Simulation summary

Formula & Symmetry & Case & Theory & Remark & Result \\
\hline
tetragonal W$_2$PbSrO$_8$ & I$\bar{4}$, no. 82 & - & PBE0 & - & computed minimum direct energy gap 5.985 eV \\
hexagonal PdHfSb & P$\bar{6}$2m, no. 189 & - & r²SCAN & - & volume per atom 19 Å³/atom \\
tetragonal ordered Zn$_{0.4}$Hg$_{0.6}$Te & I$\bar{4}$m2, no. 119 & - & DFT-LDA & - & enthalpy of formation -0.2 eV per atom \\
C16H12N2O8PtS4 & P-1 & at 6 GPa & rVV10 & without LO-TO splitting & highest Γ-point phonon frequency 3198 1/cm \\
triclinic Tl$_3$ZnAsSe$_4$ & P1, no. 1 & +1% biaxial strain in the (001) plane, other dimensions held & HSE & - & computed energy band gap 0.8 eV \\
UMo$_4$C$_4$ & I4/m, #87 & - & GGA-PBEsol & - & volume per atom 12 Å³/atom \\
Ti2Ta3V3 & Immm & - & r²SCAN & - & mass density 10.21 g/cm3; mean nearest-neighbour distance 2.702 Å; cell length a 3.174 Å; lattice constant b 4.449 Å; c lattice constant 18.23 Å; mean distance d$_{avg}$ of the 8 nearest atoms from the V site 2.723 Å \\
tetragonal HfSi$_5$N$_8$ & I$\bar{4}$, no. 82 & +3% biaxial strain in the (001) plane & SCAN+rVV10 & - & computed energy band gap 3.7 eV \\
ScAgSe2 & P-421m & - & PBEsol+SOC & - & computed energy band gap 0.6 eV \\
tetragonal AlZn$_2$LiSe$_4$ & I$\bar{4}$, no. 82 & - & SevenNet-l3i5 (machine-learned potential) & - & B$_0$ 47 GPa \\
orthorhombic WVTa$_4$ & Pmma, no. 51 & - & GGA-PBEsol & - & volume per atom 17 Å³/atom \\
tetragonal CuPt$_5$Co$_4$ & P4/mmm, no. 123 & +1% biaxial strain in the (001) plane & EAM (force field) & - & ΔE vs. the undeformed cell 1.252 meV atom⁻¹; average in-plane stress (σ$_{xx}$ + σ$_{yy}$)/2 (tensile > 0) 1.515 GPa \\